When an Al atom (in C2H5Al; bonded to C, and to 4 W of the surface) of reacted AlEt3 (split into C2H5Al (on W) and 2 × C2H5 (on W)) on clean W(110) surface (surface coverage 0.88 nm⁻²) is calculated with r2SCAN ΔSCF on r2SCAN+rVV10 geometries (remark: not checked against measurements; other products may be lower), the core-level Al 2p3/2 binding-energy shift (relative to Al bonded to 3 C in gaseous AlEt3, after adding the adsorbate-free surface's work function) is -2.20 eV, the initial-state part of the Al 2p3/2 shift (relative to Al bonded to 3 C in gaseous AlEt3, after adding the adsorbate-free surface's work function) is 1.19 eV and the final-state (screening) part of the Al 2p3/2 shift (relative to Al bonded to 3 C in gaseous AlEt3, after adding the adsorbate-free surface's work function) is -3.39 eV.

When the etch step (*Si)3Si(CH3) + HCl(g) → (*Si)2SiCl(CH3) + *SiH (HCl breaking the Si-Si back bond) on CH3-Si(111) (every atop Si site bearing one CH3) (in-plane cell area of 1.15 nm²) is calculated with HSE06-D3(BJ)//r2SCAN+rVV10 (remark: its k-points omit Γ, so the gap may be too wide), the theoretical gap of the thin slab with its surface states (before the step) is 1.81 eV, the highest occupied level of the slab (before the step, relative to vacuum) is -4.37 eV, the lowest unoccupied level of the slab (before the step, relative to vacuum) is -2.56 eV, the theoretical gap of the thin slab with its surface states (at the transition state) is 1.84 eV and the theoretical gap of the thin slab with its surface states (with the products adsorbed) is 1.88 eV.

We ran RPBE//rev-vdW-DF2 on the surface step AlH2(acac)* → AlH2* + acac* on the Mo(110) surface (acac: acetylacetonate) (remark: this method puts whole depositions too far uphill) and found that its reaction energy (each species adsorbed separately) is 0.00 eV.

We ran r2SCAN+rVV10//rev-vdW-DF2 on the reaction Ir(cod)Cp(g) + 5/11 (CH3)3CNH2(g) → Ir(s) + 1.795 cod(g) + 5/11 HCN(g) (cod: 1,5-cyclooctadiene) (remark: this method missed its lab check, putting depositions too far uphill) and found that its electronic reaction energy is 0.79 eV, its reaction free energy with each gas at 1 bar (200 °C) is 0.07 eV, its reaction free energy with each gas at 1 bar (300 °C) is -0.07 eV and its reaction free energy with each gas at 1 bar (400 °C) is -0.22 eV.

When the aqueous conversion of [HfF(OH)(H2O)5]²⁺ (distorted pentagonal bipyramidal, singlet) to [HfF(OH)(H2O)4]²⁺ (octahedral, singlet) (balanced by liquid water) is calculated with r2SCAN-D4/SMD//B3LYP-D4 with no outer waters (remark: not checked against measurements), the standard Gibbs energy change at 25 °C is 18.0 kJ/mol.

We ran RPBE//rev-vdW-DF2 on Cl3V in R-3, No. 148 (remark: not checked against measurements; has imaginary modes; open d shells are described poorly without a U) and found that its formation energy is -1.18 eV/atom. In experiments on it, the formation enthalpy is -560.66 kJ/mol (298 K).

When a free-standing (011) film of 8 cation layers cut from polar orthorhombic (Pca21) HfO2 (polar axis c, with 3 × (O added as a peroxide) on each face per 37 Å² cell) is calculated with one-shot HSE06 on r2SCAN+rVV10 orbitals and geometries (remark: not checked against measurements; the k-mesh can miss a band edge), the electron affinity (from the bulk band edge, polarization's positive face) is 2.33 eV and the electron affinity (from the bulk band edge, polarization's negative face) is 3.57 eV.

When a Ga atom (neighbours O at 1.86, 1.89, 1.90 and 1.95 Å; nearest metal Ga at 2.90 Å; 2.39 Å from the defect) at an O vacancy holding one H (charge 0; as H on metal; the missing O was bonded to 1 In and 3 Ga; nearest metals Ga at 1.8 Å, Ga at 2.0 Å, Ga at 2.4 Å, In at 2.5 Å and Ga at 3.3 Å) in a-In–Ga–Zn–O with cation ratio In:Ga:Zn = 1:4:1 is calculated with HSE06 on r2SCAN geometries (remark: a learned potential made the glass; this form is never the stable one in HSE06), the net s spin on the atom (in its PAW sphere) is 0.018 electrons, the net p spin on the atom (in its PAW sphere) is 0.030 electrons and the net d spin on the atom (in its PAW sphere) is 0.016 electrons.

We ran transition-state theory on ωB97M-V//r2SCAN+rVV10 on the reaction CH3(g) + H* → CH4(g) (abstraction by a radical) at a surface Si atom on H-covered 4H-SiC(0001) (surface supercell of 0.98 nm²) (remark: r2SCAN+rVV10 missed its lab check on barriers) and found that its log10 of the rate of crossing the barrier in s⁻¹ (from the gas at 1 Torr, per free site, 1100 °C) is 3.6, its log10 of the rate of crossing the barrier in s⁻¹ (from the gas at 1 Torr, per free site, 1350 °C) is 3.9 and its log10 of the rate of crossing the barrier in s⁻¹ (from the gas at 1 Torr, per free site, 1600 °C) is 4.1.

We ran PBEsol on r2SCAN+rVV10 geometries on a shorted MFM stack of IrAl(110)/o-HfO2(001) (Pca21)/IrAl(110) (8 cation layers thick, CsCl-type IrAl strained to match the film, abrupt interfaces, single domain, polarization referenced to cubic fluorite) (remark: the same calculation in HSE06 missed its lab check; sensitive to the k-mesh) and found that its electron barrier (interface that the polarization points away from) is 2.22 eV, its electron barrier (interface that the polarization points toward) is 2.23 eV, its hole barrier (interface that the polarization points away from) is 2.18 eV and its hole barrier (interface that the polarization points toward) is 2.17 eV.

We ran PBEsol on monoclinic (P21/c) Hf0.5Zr0.5O2 with Al on 6.25% of the cation sites and compensating vacancies on 1.56% of the O sites (clamped to the polar phase's (001) plane at -1% biaxial strain, in its own lowest orientation, one quasi-random Hf15Zr15Al2O63 cell) (remark: not checked against measurements) and found that its energy relative to the polar Pca21 film is -39.1 meV per formula unit.

We ran ωB97M-V//ωB97X-D3(BJ) on the gas-phase dissociation BaMe2⁻ → BaMe⁻ + CH3 (remark: not checked against measurements) and found that its dissociation energy at 0 K is 1.83 eV.

When the reaction Ru(EtCp)(dmpd) → C14H19Ru* + H* (by C-H scission; Ru(EtCp)(dmpd) = (2,4-dimethylpentadienyl)(ethylcyclopentadienyl)ruthenium) at a full inhibitor layer of (dimethylamino)trimethylsilane (bound by SiMe3(NMe2) → SiC5H14N* + ½ H2; 1.9 per nm²) on clean Ru(0001) surface (lateral cell area 1.57 nm², under 10 Pa of gas) is calculated with transition-state theory on rev-vdW-DF2//r2SCAN+rVV10 (remark: not checked against measurements; the inhibitors move aside, over an unknown barrier; with estimated vibrations), the Arrhenius activation energy of the reaction from the adsorbed state (250 °C) is 1.03 eV, the log10 of the rate constant of the reaction from the adsorbed state in s⁻¹ (250 °C) is 4.1, the log10 of the reverse rate constant in s⁻¹ (250 °C) is 0.7 and the log10 of the reaction probability per collision (250 °C) is -10.1.

When a hydroxyl's O at interstitial H (charge +1) in amorphous InGaZnO4 is calculated with LAK ΔSCF on r2SCAN geometries (remark: a learned potential made the glass; without the cell's charged background, about 0.2 eV higher per unit of positive charge; some sites aren't minima in HSE06; some sites include a lasting rearrangement of the glass), the core-level O 1s binding-energy shift (relative to its element's mean in the defect-free film, mean over 61 sites) is 1.56 eV, the core-level O 1s binding-energy shift (relative to its element's mean in the defect-free film, lowest of 61 sites) is 0.70 eV, the core-level O 1s binding-energy shift (relative to its element's mean in the defect-free film, highest of 61 sites) is 2.47 eV, the core-level O 1s binding-energy shift (relative to its element's mean in the defect-free film, mean over the 4 sites where it's bonded to 1 Ga and 1 Zn) is 1.56 eV, the core-level O 1s binding-energy shift (relative to its element's mean in the defect-free film, mean over the 7 sites where it's bonded to 1 Ga and 2 Zn) is 1.64 eV and the core-level O 1s binding-energy shift (relative to its element's mean in the defect-free film, mean over the 6 sites where it's bonded to 2 In and 1 Ga) is 1.87 eV.

When Mg in place of one W atom 1.2 Å below the Si-terminated tetragonal WSi2(112) surface (Mg relaxes off the site) is calculated with rev-vdW-DF2, the height of Mg above the clean surface's top atoms is -0.12 Å, the displacement of Mg from the lattice site is 1.15 Å, the distance from Mg to the nearest Si is 2.67 Å, the Bader charge of Mg is 1.48 e and the largest displacement of a host atom is 0.95 Å.

We ran scalar-relativistic CCSD(T) on an isolated system of one neutral lithium atom and one neutral nickel atom (zero of energy at infinitely separated atoms, lowest electronic state obtained) (remark: not checked against measurements) and found that its interaction energy (1.8 Å apart) is -1.296 eV.

When gaseous Zn(GeH3)Cl (name: chloro(germyl)zinc) is calculated with ωB97M-V without VV10//ωB97X-D3(BJ), the dipole moment is 2.09 D.

When CH2C(CH2)NCH/CoSi2(111) (Si-terminated) is calculated with rev-vdW-DF2, the shortest bond from adsorbate C to surface Si is 1.86 Å, the shortest bond from adsorbate C to surface Co is 2.03 Å, the shortest bond from adsorbate N to surface Si is 1.93 Å, the shortest bond from adsorbate N to surface Co is 2.08 Å, the longest C-N bond length within the adsorbate is 1.46 Å and the longest C-C bond length within the adsorbate is 1.49 Å.

We ran PBEsol on the band of the O-H stretch of hydrogen-bonded OH bonded to Si (the higher in wavenumber of 2 such; one mode per cell) at the reacting site after the step O-H* + O-Hf(C5H5)(NMe2)2* → (O)2Hf(C5H5)(NMe2)* + HNMe2 (earlier: HfCp(NMe2)3 binds at O-H and loses NMe2 as HNMe2) on amorphous SiO2 with 4.1 OH/nm² (simulation cell of 1.5 nm²) (remark: one small patch, and a learned potential made the glass; the product may have lower forms) and found that its mean length of the stretching bonds is 1.004 Å.

When the gas-phase dissociative ionization e⁻ + AcOtBu → (CH3)3COC(O)CH2⁺ (rearranged) + H + 2 e⁻ (parent molecule: tert-butyl acetate) is calculated with B2GP-PLYP-D3(BJ)//ωB97X-D3(BJ) (remark: this method's mean absolute error is over its lab check's limit), the thermochemical threshold energy at 0 K is 12.00 eV.

We ran LAK with a full core hole on r2SCAN geometries on an O atom (neighbours Zn at 1.95 Å (which has 4 O), Zn at 2.09 Å (4 O), Zn at 2.12 Å (5 O), In at 2.13 Å (5 O)) in a-In–Ga–Zn–O with cation ratio In:Ga:Zn = 1:1:4 (defect-free, melt-quenched sample 1, broadened by 1 eV, energy scale aligned to the experimental peak of ZnO) (remark: not checked against measurements; a learned potential made the glass) and found that its peak cross-section of the O K-edge absorption (1st of 2 peaks) is 1.13 Mb and its peak cross-section of the O K-edge absorption (2nd of 2 peaks) is 0.35 Mb.

We ran ωB97M-V without VV10//ωB97X-D3(BJ) on gaseous BCl2(NH2) (name: aminodichloroborane) (remark: not checked against measurements) and found that its mean static electronic polarizability is 7.66 Å³.

When the dissociation step *CH3OH → *CH3 + *OH on the (111) facet of Ni is calculated with rev-vdW-DF2, the C-O distance in the transition state (breaking bond) is 1.95 Å, the magnitude of the transition state's imaginary frequency (rigid slab) is 506 cm-1, the net Bader charge on the adsorbate in the transition state is -0.21 e and the zero-point correction to the forward barrier is -0.14 eV.

We ran scalar-relativistic MP2 on an isolated system of one neutral copper atom and one neutral lead atom (zero of energy at infinitely separated atoms, lowest electronic state obtained) (remark: not checked against measurements; lacks spin-orbit coupling, which matters here) and found that its interaction energy (1.6 Å apart) is 11.41 eV, its interaction energy (1.8 Å apart) is 3.181 eV, its interaction energy (2 Å apart) is -0.216 eV and its interaction energy (2.2 Å apart) is -1.489 eV.

We ran r²SCAN on an O atom (bonded to 1 In and 3 Zn; 3.70 Å from the defect) at interstitial H (charge +1; as a hydroxyl; nearest metals Zn at 2.4 Å, Zn at 2.6 Å, Zn at 2.6 Å, In at 2.7 Å and In at 2.8 Å) in amorphous InZnO_x (In/Zn = 1/2) (remark: such values missed their lab check; a learned potential made the glass) and found that its quadrupole coupling C_Q of ¹⁷O is 3.23 MHz and its field-gradient asymmetry η is 0.41.

When the aqueous cleavage of the Si-N bond of Si(NH2)2(OH)-NH2 (a cluster model of silicon nitride) by water (3 further explicit waters, in pure water, an alternative to the lowest path found, associative path) is calculated with ωB97M-V/C-PCM//B3LYP-D4 (remark: this method missed its lab check; ωB97M-V's Si-N barriers are far below those from measured etch rates), the Gibbs energy barrier at 25 °C (largest rise from the reactants or any minimum reached first) is 71.8 kJ/mol.

We ran B2GP-PLYP-D3(BJ)//ωB97X-D3(BJ) on the appearance of Cl⁺ from gaseous AsCl2Br under electron impact (co-products: AsClBr + 2 e⁻) (remark: not checked against measurements) and found that its thermochemical threshold energy at 0 K is 15.96 eV.

When the reaction Y-O + HF → Y-F + H-O of one molecule with one Y-O bond in Y2O3 (amorphous) (local geometry of one bond selected for a low transition state: length 2.32 Å, Y–O–Y angles involving it 96° and 131°, 6 O nearest neighbours at the attacked Y, 3 Y at the leaving O) is calculated with rev-vdW-DF2 on r2SCAN+rVV10 geometries (remark: the same calculation in r2SCAN+rVV10 missed its lab check on reaction energies; a learned potential made the glass; other bonds change too; the search is unsure in glasses with a metal; the molecule falls apart with no barrier), the reaction energy (from the free gas and the empty glass, negative if favourable) is -1.87 eV.

We ran r2SCAN+rVV10 on a Pca21 HfO2(001) capacitor with VO2-terminated SrVO3(001) electrodes under short-circuit boundary conditions (8 cation planes thick, cubic perovskite SrVO3 strained to fit the film, abrupt single-domain model, polarization counted from cubic fluorite, planes counted from the interface that the polarization points away from) (remark: not checked against measurements; the electrode is strained by up to 7.2%; an electrode reconstructed) and found that its density of states at the Fermi level in cation plane 7 is 0.0070 per eV per cation and its density of states at the Fermi level in cation plane 8 is 0.062 per eV per cation.

When a wurtzite AlN(0001) film sandwiched between Ta-terminated TaC(111) electrodes under short-circuit conditions (film: 8 cation layers, single domain, electrodes: cubic (B1) TaC strained to film, interfaces: abrupt) is calculated with LDA on r2SCAN+rVV10 geometries (remark: not checked against measurements), the out-of-plane electric field in the film (negative if it opposes the polarization) is -4.5 MV/cm.

When a surface Ti atom (bonded to 6 Si, and to F and N of the adsorbate; 0.1 Å above the adsorbate-free surface's top heavy atom) beside reacted NF3 (split into N (on Si and Ti), F (on Si) and 2 × F (on Ti)) on clean C54-TiSi2(001) slab (surface coverage 0.64 nm⁻²) is calculated with PBEsol ΔSCF on r2SCAN+rVV10 geometries (remark: its lab check passed, but had no case like this; the thin slab distorts; the surface is metastable, as it has a lower form; other products may be lower), the core-level Ti 2p3/2 binding-energy shift (relative to the substrate's own line) is 1.22 eV.

We ran r2SCAN with semicore states on a Zn atom (bonded to 5 O at 1.96 to 2.25 Å) in amorphous InZnO_x (In/Zn = 1/1) (defect-free quenched configuration #3) (remark: such values missed their lab check; a learned potential made the glass) and found that its quadrupole coupling C_Q of ⁶⁷Zn is -18.0 MHz.